NbIrIn (P-62m, hexagonal) was studied in GGA-PBEsol, where its compression modulus equals 209 GPa.
Within WC, Cs₂SiH₆ (Fm-3m, cubic) is found to have a calculated width of the largest electronic gap close to E_F of 2.365 eV and a calculated electronic gap between occupied and empty levels of 2.365 eV.
Within LAK, the (110) surface of zinc-blende BePo (F-43m) (6.2 Å film) is found to have an ionisation energy of 4.98 eV.
NaAu₃ZrTe₄ (P-43m, cubic) was studied in HSE, where its calculated width of the largest electronic gap close to E_F equals 1.397 eV and its calculated electronic gap between occupied and empty levels equals 1.397 eV.
Within LDA, a two-dimensional structure of Zr₂WTiTe₈ (C2/m, monoclinic) (thickness 1 layer) is found to have a workfunction of 4.99 eV.
Within LDA, SnHgSe₂ (R3m, rhombohedral) is found to have a calculated width of the largest electronic gap close to E_F of 0.307 eV and a calculated electronic gap between occupied and empty levels of 0.307 eV.
La₈CuSn₂ (P-1, triclinic) was studied in HSE, where its electronic DOS in a window of about ±0.4 eV centered on the Fermi energy equals 0.815 states/eV per atom.
The (010) surface of Cd4HgS4Se (Imm2) (6.3 Å film) was studied in HSE, where its γ_surf equals 0.37 J/m².
Within HSE, La2CrO6 (C2/c) is found to have a minimum interatomic distance of 1.616 Å.
GeAs2 (C2/m) was studied in OFR2, where its electronic DOS in a window of about ±0.4 eV centered on the Fermi energy equals 0.424 states/eV per atom.
A (100) slab of Ti₄Al (Imma, orthorhombic) (6.6 Å thick film) was studied in GGA-PBEsol, where its electronic DOS in a window of about ±0.2 eV centered on the Fermi energy equals 1.655 states/eV per atom.
A (001) slab of Hf₄AuS₈ (F-43m, cubic) (5.2 Å thick film) was studied in GGA-PBEsol, where its electronic DOS in a window of about ±0.2 eV centered on the Fermi energy equals 0.498 states/eV per atom.
Within r2SCAN+D3(BJ), a neutral V_{In} center in Li₂In₂STe₃ (C2, monoclinic) (32-atom supercell) is found to have a total spin magnetic moment of the cell of 1 μB and a largest atomic spin magnetic moment of 0.292 μB.
Mg₅Se₄Te (I-4m2, tetragonal) was studied in GGA-PBEsol, where its ΔE_f equals -1.13 eV/atom.
Within LDA, BaCaPdO₃ (C2/c, monoclinic) is found to have a calculated band gap of 0.00 eV.
HfZr₂Ga₂ (P4/mbm, tetragonal) was studied in r²SCAN, where its compression modulus equals 122 GPa.
A neutral V_{Al} center in Y₈GaAl₂ (P-1, triclinic) (33-atom host supercell, chemical potentials taken from the elemental phases) was studied in GGA-PBEsol, where its formation enthalpy equals 1.81 eV.
Within r²SCAN, an As_{N} center (site 2 of 2) in Hf₈CN₄ (R-3m, rhombohedral) (substituted fraction x = 1/8) is found to have an a-axis lattice constant of 6.520 Å, a cell length c of 15.94 Å, an average distance from the dopant site to its 6 nearest neighbors of 2.474 Å and a relative change in mean atomic volume of 4.493 %.
Within LDA, a (100) slab of Nb₂Ti₃C₅ (C2/m, monoclinic) (8.9 Å thick film) is found to have a workfunction of 3.82 eV.
RhMn₃Te₈ (R-3m, rhombohedral) was studied in GGA-PBEsol, where its magnetic moment equals 0.74 Bohr magnetons per atom.
Within r²SCAN, a sheet of In2AlGaS3Se is found to have an alloy formation energy referenced to the corresponding In₂Ga₂S₃Se and In₂Al₂S₃Se sheets of 0.807 meV atom⁻¹.
Within r²SCAN, Sc₄Ti₄SiGe₃ (I4mm, tetragonal) is found to have a calculated band gap of 0.00 eV.
Within PET-OMAD-S (machine-learned potential), a (001) slab of Ir₂Rh (Immm, orthorhombic) (16.2 Å thick film) is found to have a γ_surf of 3.34 J/m².
Within r2SCAN+D3(BJ)-ATM, a neutral V_{Cl} center in Rb₂GeCl₄Br₂ (I4/mmm, tetragonal) (36-atom host supercell, chemical potentials taken from the elemental phases) (remark: doubtful: it includes the strain energy of another functional's geometry) is found to have a formation enthalpy of 1.98 eV.
A (100) slab of Cs₂VF₄ (I4/mmm, tetragonal) (8.5 Å thick film) was studied in HSE03 (remark: not the ground state), where its largest atomic spin magnetic moment equals 2.434 μB.
Within LDA, a (100) slab of HfSe (I4₁md, tetragonal) (10.6 Å thick film) (remark: doubtful: it includes the strain energy of another functional's geometry) is found to have a γ_surf of 1.72 J/m².
Nb₈As₃P₅ (Pmm2, orthorhombic) was studied in optB86b-vdW (remark: doubtful: it includes the strain energy of another functional's geometry), where its ΔE_f equals -0.91 eV/atom.
Within PET-OMat-S (machine-learned potential), Br substituting for As in wurtzite GaAs (P63mc) (1 in 24) is found to have a substitutional energy of 0.65 eV.
Mo₂Ir₃Co₃ (Amm2, orthorhombic) was studied in PET-OMat-S (machine-learned potential), where its cell volume per atom equals 13.3 Å³ per atom.
antifluorite beryllium carbide was studied in AFQMC, where its cohesive energy equals 5.177 eV/atom. In the lab, Be2C (Fm-3m) shows a cohesive energy of 5.12 eV per atom (cubic, atomization energy from thermochemical data at 298 K).
Within GGA-PBEsol, Nb-site vanadium in 2H-niobium disulfide (substituted fraction x = 1/8) is found to have an electronic DOS in a window of about ±0.4 eV centered on the Fermi energy of 0.659 states/eV per atom, a near-E_F spin polarization of -3.96 % and a largest atomic spin magnetic moment of 1.400 μB.
Within TM, a (11-20) slab of RbNaTlBi (≈11-Å-thick layer with the outermost Na substituted by In, indices in the ordered crystal's lattice basis) is found to have an ionisation energy of 3.42 eV.